DFT results

formula; symmetry; theory; result
Zn4MnHf; F-43m; r2SCAN; "bare conduction-electron plasma energy Ep 2.24 eV; lowest plasmon energy 12.94 eV; localized surface plasmon resonance quality factor −ε1/ε2 at 633 nm 0.25; solar absorptance at zero transmittance 39 %; T_lum (film thickness 10 nm) 26 %; mean ε2 over 800–2500 nm (interband only, no Drude term) 54"
CuIrZrMg; F-43m; r2SCAN; "bare conduction-electron plasma energy Ep 4.67 eV; lowest plasmon energy 13.97 eV; solar absorptance at zero transmittance 44 %; T_lum (film thickness 10 nm) 34 %; mean ε2 over 800–2500 nm (interband only, no Drude term) 32"
AlInMg2; R-3m; r2SCAN; "bare conduction-electron plasma energy Ep 8.98 eV; minimum Drude plasma frequency over polarization directions 8.07 eV; lowest plasmon energy 12.08 eV; localized surface plasmon resonance quality factor −ε1/ε2 at 633 nm 0.78; solar absorptance at zero transmittance 15 %; T_lum (film thickness 10 nm) 13 %"
Ga2Au2Mg; P63/mmc; r2SCAN; "bare conduction-electron plasma energy Ep 7.42 eV; minimum Drude plasma frequency over polarization directions 7.12 eV; lowest plasmon energy 9.30 eV; localized surface plasmon resonance quality factor −ε1/ε2 at 633 nm 1.0; solar absorptance at zero transmittance 23 %; T_lum (film thickness 10 nm) 26 %"
IrRuCaC2; I-4m2; r2SCAN; "bare conduction-electron plasma energy Ep 3.87 eV; minimum Drude plasma frequency over polarization directions 3.64 eV; lowest plasmon energy 13.18 eV; solar absorptance at zero transmittance 58 %; T_lum (film thickness 10 nm) 34 %; hyperbolic bandwidth 0.00 eV"
SnNi2Y2; P4/mbm; r2SCAN; "bare conduction-electron plasma energy Ep 3.93 eV; minimum Drude plasma frequency over polarization directions 3.07 eV; lowest plasmon energy 14.50 eV; localized surface plasmon resonance quality factor −ε1/ε2 at 633 nm 0.18; solar absorptance at zero transmittance 41 %; T_lum (film thickness 10 nm) 26 %"
CuPd7P2; I4/mmm; r2SCAN; "bare conduction-electron plasma energy Ep 4.55 eV; minimum Drude plasma frequency over polarization directions 4.38 eV; localized surface plasmon resonance quality factor −ε1/ε2 at 633 nm 0.19; solar absorptance at zero transmittance 38 %; T_lum (film thickness 10 nm) 30 %; hyperbolic bandwidth 0.00 eV"
Cu2AgAu2Ga2; C2/m; r2SCAN; "bare conduction-electron plasma energy Ep 6.80 eV; minimum Drude plasma frequency over polarization directions 6.14 eV; lowest plasmon energy 11.93 eV; localized surface plasmon resonance quality factor −ε1/ε2 at 633 nm 1.3; solar absorptance at zero transmittance 25 %; T_lum (film thickness 10 nm) 29 %"
Hf5Ru6Zn; Immm; r2SCAN; "bare conduction-electron plasma energy Ep 4.38 eV; minimum Drude plasma frequency over polarization directions 3.98 eV; lowest plasmon energy 13.18 eV; solar absorptance at zero transmittance 48 %; T_lum (film thickness 10 nm) 23 %; hyperbolic bandwidth 0.00 eV"
BiGaInAg; F-43m; r2SCAN; "bare conduction-electron plasma energy Ep 4.50 eV; lowest plasmon energy 11.21 eV; localized surface plasmon resonance quality factor −ε1/ε2 at 633 nm 0.88; solar absorptance at zero transmittance 21 %; T_lum (film thickness 10 nm) 8 %; mean ε2 over 800–2500 nm (interband only, no Drude term) 93"
Pd2Ag5Au4; P2/m; r2SCAN; "bare conduction-electron plasma energy Ep 6.01 eV; minimum Drude plasma frequency over polarization directions 4.50 eV; localized surface plasmon resonance quality factor −ε1/ε2 at 633 nm 0.64; solar absorptance at zero transmittance 31 %; T_lum (film thickness 10 nm) 30 %; hyperbolic bandwidth 0.00 eV"
La8NiAg2; C2/m; r2SCAN; "bare conduction-electron plasma energy Ep 2.28 eV; minimum Drude plasma frequency over polarization directions 2.00 eV; lowest plasmon energy 11.06 eV; localized surface plasmon resonance quality factor −ε1/ε2 at 633 nm 0.51; solar absorptance at zero transmittance 33 %; T_lum (film thickness 10 nm) 22 %"
MnZn2; P6/mmm; r2SCAN; "bare conduction-electron plasma energy Ep 4.15 eV; lowest plasmon energy 13.86 eV; localized surface plasmon resonance quality factor −ε1/ε2 at 633 nm 0.06; solar absorptance at zero transmittance 40 %; T_lum (film thickness 10 nm) 24 %; mean ε2 over 800–2500 nm (interband only, no Drude term) 39"
Cu2Ag5Zn4; C2/m; r2SCAN; "bare conduction-electron plasma energy Ep 7.78 eV; minimum Drude plasma frequency over polarization directions 7.70 eV; localized surface plasmon resonance quality factor −ε1/ε2 at 633 nm 2.2; solar absorptance at zero transmittance 18 %; T_lum (film thickness 10 nm) 36 %; hyperbolic bandwidth 0.00 eV"
CuFe4Mo; F-43m; r2SCAN; "bare conduction-electron plasma energy Ep 2.75 eV; lowest plasmon energy 11.48 eV; solar absorptance at zero transmittance 38 %; T_lum (film thickness 10 nm) 16 %; mean ε2 over 800–2500 nm (interband only, no Drude term) 58"
Pd5CdP; P4/mmm; r2SCAN; "bare conduction-electron plasma energy Ep 4.58 eV; minimum Drude plasma frequency over polarization directions 4.46 eV; localized surface plasmon resonance quality factor −ε1/ε2 at 633 nm 0.22; solar absorptance at zero transmittance 39 %; T_lum (film thickness 10 nm) 22 %; hyperbolic bandwidth 0.00 eV"
AlIn2Ba2; C2/m; r2SCAN; "bare conduction-electron plasma energy Ep 2.35 eV; minimum Drude plasma frequency over polarization directions 1.41 eV; lowest plasmon energy 9.79 eV; solar absorptance at zero transmittance 50 %; T_lum (film thickness 10 nm) 27 %; hyperbolic bandwidth 0.00 eV"
AgPdF5; Immm; r2SCAN; "bare conduction-electron plasma energy Ep 2.91 eV; minimum Drude plasma frequency over polarization directions 1.03 eV; lowest plasmon energy 2.87 eV; width of the transparency window above the plasmon 0.70 eV; solar absorptance at zero transmittance 62 %; T_lum (film thickness 10 nm) 61 %"
Mo6Ta; I4/mmm; r2SCAN; "bare conduction-electron plasma energy Ep 6.29 eV; minimum Drude plasma frequency over polarization directions 6.09 eV; lowest plasmon energy 11.04 eV; localized surface plasmon resonance quality factor −ε1/ε2 at 633 nm 0.07; solar absorptance at zero transmittance 34 %; T_lum (film thickness 10 nm) 15 %"
Ti8Al4CN3; P-3m1; r2SCAN; "bare conduction-electron plasma energy Ep 3.21 eV; minimum Drude plasma frequency over polarization directions 2.20 eV; lowest plasmon energy 16.10 eV; solar absorptance at zero transmittance 48 %; T_lum (film thickness 10 nm) 25 %; hyperbolic bandwidth 0.00 eV"
Au3CuCa4; Pmm2; r2SCAN; "bare conduction-electron plasma energy Ep 4.48 eV; minimum Drude plasma frequency over polarization directions 3.74 eV; lowest plasmon energy 8.32 eV; localized surface plasmon resonance quality factor −ε1/ε2 at 633 nm 0.49; solar absorptance at zero transmittance 37 %; T_lum (film thickness 10 nm) 42 %"
Zn2CuPt3; P4/mmm; r2SCAN; "bare conduction-electron plasma energy Ep 7.19 eV; minimum Drude plasma frequency over polarization directions 7.03 eV; localized surface plasmon resonance quality factor −ε1/ε2 at 633 nm 0.26; solar absorptance at zero transmittance 34 %; T_lum (film thickness 10 nm) 26 %; hyperbolic bandwidth 0.00 eV"
Pt2SrGe2; P4/nmm; r2SCAN; "bare conduction-electron plasma energy Ep 4.89 eV; minimum Drude plasma frequency over polarization directions 2.83 eV; lowest plasmon energy 14.34 eV; localized surface plasmon resonance quality factor −ε1/ε2 at 633 nm 0.86; solar absorptance at zero transmittance 35 %; T_lum (film thickness 10 nm) 39 %"
InHF; C2/m; r2SCAN+rVV10; "bare conduction-electron plasma energy Ep 2.12 eV; minimum Drude plasma frequency over polarization directions 1.07 eV; lowest plasmon energy 5.33 eV; interband transition threshold 0.32 eV; solar absorptance at zero transmittance 66 %; T_lum (film thickness 10 nm) 62 %"
Al4ZnAu3Ca2; P-4m2; r2SCAN; "bare conduction-electron plasma energy Ep 5.66 eV; minimum Drude plasma frequency over polarization directions 4.53 eV; lowest plasmon energy 11.94 eV; localized surface plasmon resonance quality factor −ε1/ε2 at 633 nm 0.87; solar absorptance at zero transmittance 30 %; T_lum (film thickness 10 nm) 33 %"
Rh2AuGe4; R-3m; r2SCAN; "bare conduction-electron plasma energy Ep 5.85 eV; minimum Drude plasma frequency over polarization directions 4.88 eV; lowest plasmon energy 17.60 eV; localized surface plasmon resonance quality factor −ε1/ε2 at 633 nm 0.18; solar absorptance at zero transmittance 37 %; T_lum (film thickness 10 nm) 27 %"
Zn2CuY; Cmcm; r2SCAN; "bare conduction-electron plasma energy Ep 4.43 eV; minimum Drude plasma frequency over polarization directions 3.87 eV; lowest plasmon energy 12.99 eV; localized surface plasmon resonance quality factor −ε1/ε2 at 633 nm 0.12; solar absorptance at zero transmittance 38 %; T_lum (film thickness 10 nm) 21 %"
RhMg2Ba; Cmcm; r2SCAN; "bare conduction-electron plasma energy Ep 3.65 eV; minimum Drude plasma frequency over polarization directions 2.94 eV; lowest plasmon energy 8.43 eV; localized surface plasmon resonance quality factor −ε1/ε2 at 633 nm 0.41; solar absorptance at zero transmittance 41 %; T_lum (film thickness 10 nm) 33 %"
Co2MgGe; Fm-3m; r2SCAN; "bare conduction-electron plasma energy Ep 3.99 eV; lowest plasmon energy 18.66 eV; solar absorptance at zero transmittance 47 %; T_lum (film thickness 10 nm) 24 %; mean ε2 over 800–2500 nm (interband only, no Drude term) 21"
Mn4GaAlC2; P-6m2; r2SCAN; "bare conduction-electron plasma energy Ep 2.63 eV; minimum Drude plasma frequency over polarization directions 2.02 eV; lowest plasmon energy 13.37 eV; solar absorptance at zero transmittance 47 %; T_lum (film thickness 10 nm) 19 %; hyperbolic bandwidth 0.00 eV"
TiMn2B4; Immm; r2SCAN; "bare conduction-electron plasma energy Ep 3.88 eV; minimum Drude plasma frequency over polarization directions 3.35 eV; lowest plasmon energy 23.64 eV; solar absorptance at zero transmittance 45 %; T_lum (film thickness 10 nm) 22 %; hyperbolic bandwidth 0.00 eV"
Ir8Ni2V; C2/m; r2SCAN; "bare conduction-electron plasma energy Ep 4.08 eV; minimum Drude plasma frequency over polarization directions 3.92 eV; localized surface plasmon resonance quality factor −ε1/ε2 at 633 nm 0.53; solar absorptance at zero transmittance 24 %; T_lum (film thickness 10 nm) 9 %; hyperbolic bandwidth 0.00 eV"